DFT results

crystal & symmetry & system & method & lowest zone-center optical phonon frequency (negative if imaginary) [cm^-1] \\
\hline
NO2 & P-1 & at 2 GPa & DFT-LDA & 115.3 \\
MgAuZn2Se4 & I-42m & +2.4% biaxial strain in the (001) plane & GGA-PBEsol & 37.83 \\